DFT results

Calculations on ZrSrSe3 (Pnma) with HSEsol yield an atomic volume of 25.1 Å³/atom.